DFT results

tetragonal FeMn3 (I4/mmm) / r²SCAN / CIE 1976 lightness: 80 / a* (CIELAB colour): 1 / CIELAB b* (+ yellow, − blue): 1 / CIELAB chroma C*: 1
orthorhombic Cs3FeS3 (Cmce) / r²SCAN+rVV10 / 5p-projected electron count per Cs site in the occupied bands: 6.0 / centroid of the occupied Cs 5p PDOS (E_VBM = 0): -8.37 eV / 3d-projected electron count per Fe site in the occupied bands: 6.2 / centroid of the occupied Fe 3d PDOS (E_VBM = 0): -3.53 eV / 3p-projected electron count per S site in the occupied bands: 5.1 / centroid of the occupied S 3p PDOS (E_VBM = 0): -1.57 eV
monoclinic KPaS4Tl2 (P2/m) / r²SCAN + SOC / spin splitting of the valence band: 0.00 meV / valence-band linear Rashba/Dresselhaus spin-splitting coefficient: 0.00 eV Å / spin-splitting energy ΔE (CB): 0.00 meV / conduction-band spin-splitting constant α: 0.00 eV Å
triclinic O4V2Zn (P1) / r²SCAN+U / m_e* (3° from [1−10]): 6.7 m_e / m_e* (3° from [110]): 36 m_e
KSn2(PO4)3 (R-3c) / r²SCAN + SOC / bandgap (r2SCAN, SOC included): 4.17 eV
Ca2PtAl3 (R-3m) / r²SCAN / modulus of the aluminum nuclear quadrupole coupling e²Qq/h: 3.21 MHz / frequency of the uppermost Al NQR line: 0.904 MHz
rhombohedral C2Y3 (R-3c) / r²SCAN / imaginary dielectric function ε_2 (interband only) at 0.5 eV: 10 / imaginary dielectric function ε_2 (interband only) at 0.75 eV: 8.5 / imaginary dielectric function ε_2 (interband only) at 1 eV: 12 / imaginary dielectric function ε_2 (interband only) at 1.25 eV: 12 / imaginary dielectric function ε_2 (interband only) at 1.5 eV: 15 / imaginary dielectric function ε_2 (interband only) at 2 eV: 12
orthorhombic InNi2Sn (Pmm2) / r²SCAN / nearest-neighbour Ni–Ni distance: 2.57 angstrom / minimum Ni–Sn interatomic distance: 2.58 angstrom / minimum Ni–In interatomic distance: 2.64 angstrom
orthorhombic AlCa2MnS5 (Cmc21) / r²SCAN / minimum Al–S interatomic distance: 2.21 angstrom / minimum Mn–S interatomic distance: 2.43 angstrom / minimum Ca–S interatomic distance: 2.74 angstrom
ordered inverse spinel Mg2O4Ti / r²SCAN / energy offset between the first and second valence bands: 0.00 eV
tetragonal AlZn2Zr3 (P4/mmm) / r²SCAN / average volume of zirconium atoms by Bader partitioning: 17.1 Å3 / average volume of zinc atoms by Bader partitioning: 19.7 Å3 / average volume of aluminum atoms by Bader partitioning: 20.9 Å3
tetragonal N2PoTh2 (I4/mmm) / r²SCAN / 6p-projected electron count per Po site in the occupied bands: 4.6 / centroid of the occupied Po 6p PDOS (E_VBM = 0): -1.83 eV